triclinic Ag4In4Se3S5 in P1, triclinic by MS1 (remark: doubtful: it includes the strain energy of another functional's geometry) -> energy of mixing from AgInS2 and AgInSe2 in the Pna21 structure 4.100 meV/atom